Ti₃Mn₅Co₃Zn intermetallic in P3m1
functional: r²SCAN
remark: doubtful
N(E) within ~0.4 eV of EF: 0.949 states/eV per atom
spin polarisation in the vicinity of the Fermi level: -14.16 %
largest local spin magnetic moment μ_spin: 2.446 μB

CrGaBr2F in P4/mmm, spins ferromagnetic
functional: PBEsol
N(E) within ~0.4 eV of EF: 0.174 states/eV per atom
spin polarisation in the vicinity of the Fermi level: 91.84 %
largest local spin magnetic moment μ_spin: 3.602 μB

cadmium tin mercury telluride Cd₂SnHg₃Te₆ in Cm, at 4 GPa
functional: WC
N(E) within ~0.4 eV of EF: 0.315 states/eV per atom

NbIrSi in Pnma, on the lattice of ZrIrSi
functional: r²SCAN
N(E) within ~0.4 eV of EF: 0.400 states/eV per atom
Voigt–Reuss–Hill shear modulus: 98.61 GPa
isotropic Young's modulus in the Voigt–Reuss–Hill (VRH) scheme: 249.8 GPa
Poisson's ratio (Voigt–Reuss–Hill average): 0.267
speed of sound (longitudinal, polycrystalline): 5.354 km/s
vt (polycrystal): 3.020 km/s

Cd5Zn2Se3Te4 in Imm2
functional: LDA
N(E) within ~0.4 eV of EF: 0.336 states/eV per atom

In₄Pd₆SnPb intermetallic in C2/m
functional: PBEsol
N(E) within ~0.4 eV of EF: 0.319 states/eV per atom

LiTiPtGa intermetallic in P4̄3m
functional: PBEsol
N(E) within ~0.4 eV of EF: 0.429 states/eV per atom
relative energy vs. F4̄3m ordering: 250.3 meV/atom

hafnium titanium oxide Hf₂TiO₅ in Cmc2₁, at 8 GPa
functional: r²SCAN+D3(BJ)
remark: doubtful: the cells may differ in a second way, such as a distortion that only some of them made, so their differences needn't come from the stated change
N(E) within ~0.4 eV of EF: 0.261 states/eV per atom
spin polarisation in the vicinity of the Fermi level: 52.52 %
largest local spin magnetic moment μ_spin: 1.131 μB

Hf2ZrV3N6 in P-62m
functional: TPSS
N(E) within ~0.4 eV of EF: 0.524 states/eV per atom

Re3Pt12Cu in P4/mmm
functional: PBEsol
N(E) within ~0.4 eV of EF: 1.141 states/eV per atom

W2Pt2S6TeSe in Cm
functional: r²SCAN
N(E) within ~0.4 eV of EF: 0.315 states/eV per atom

Fe₆Pt₅Ni intermetallic in Immm
functional: PBEsol
N(E) within ~0.4 eV of EF: 0.784 states/eV per atom
spin polarisation in the vicinity of the Fermi level: -27.40 %
Voigt–Reuss–Hill shear modulus: 106.7 GPa
isotropic Young's modulus in the Voigt–Reuss–Hill (VRH) scheme: 277.2 GPa
largest local spin magnetic moment μ_spin: 2.855 μB
Poisson's ratio (Voigt–Reuss–Hill average): 0.299